Simulation summary

[GGA-PBEsol] P at the Σ3 (112)[1-10] twin (coherent, symmetric tilt) in bcc W, 1.36 at/nm² of solute (remark: the same calculation in r2SCAN missed its lab check): segregation energy at the most stable site, relative to the most stable site in bulk W (negative = bound) = -0.58 eV